Ti$_2$In$_2$O$_7$ in C2/m, no. 12 (-3% biaxial strain in the (001) plane, other dimensions held) was studied in HSE06 hybrid DFT (remark: without LO-TO splitting), where its maximum zone-center phonon frequency (no LO-TO splitting) equals 957 cm^-1.

η-Ti$_3$N$_2$ (at 5 GPa) was studied in DFT-LDA, where its electronic DOS in a window of about ±0.2 eV centered on the Fermi energy equals 0.519 states/eV per atom.

Within HSE06 hybrid DFT, AgZr2Al in P4/mmm (on the lattice of MgZr2Al) is found to have a computed band gap E$_g$ of 0.00 eV.

Within PET-MAD-S 1.6 (machine-learned potential), Au$_3$Ba$_2$Ge in Pmm2, no. 25 is found to have a formation enthalpy of -0.78 eV atom⁻¹.

GaInSSe$_2$ in Cc, no. 9 was studied in r2SCAN meta-GGA, where its max. Γ phonon freq. (computed cell) equals 380.7 cm^-1 and its enthalpy of mixing ΔH$_{mix}$ from the Imm2 end members Ga$_2$SSe$_2$ and In$_2$SSe$_2$ equals -2.061 meV atom⁻¹.

Within HSE06 hybrid DFT, SnPd in Cmcm, no. 63 is found to have an electronic DOS in a window of about ±0.2 eV centered on the Fermi energy of 0.268 states/eV per atom and a mean magnitude of the group velocity on the Fermi surface of 9.950 10⁵ m/s.

LaYCu4 in F-43m was studied in HSE06 hybrid DFT, where its computed band gap E$_g$ equals 0.00 eV.

ZrSi$_2$ in Cmcm, no. 63 (-3% uniaxial strain along [100]) was studied in HSE06 hybrid DFT, where its computed band gap E$_g$ equals 0.00 eV. As measured, unstrained ZrSi2 (Cmcm) has a band gap of 0 eV (metallic, no gap).

Ga$_2$WTi$_5$ in I4/mmm, no. 139 was studied in HSE06 hybrid DFT, where its lowest optical-branch frequency at the BZ center (negative for an imaginary mode) equals 100.7 cm^-1.

LuLaCdSiO$_6$ in R3, no. 146 (on the lattice of MgLaLuSiO6) was studied in DFT (PBEsol) (remark: without LO-TO splitting), where its maximum zone-center phonon frequency (no LO-TO splitting) equals 836 cm^-1.

Within PBEsol+SOC, ordered MnCd$_{0.5}$Zn$_{0.5}$O$_2$ in I$\bar{4}$2m, no. 121 (remark: not the ground state) is found to have a magnetic moment of 1.23 μB per atom.

Within r2SCAN meta-GGA, ordered Mg$_{0.125}$Cd$_{0.5}$Hg$_{0.375}$S in P3m1, no. 156 is found to have a conduction-band effective mass of 0.11 m₀.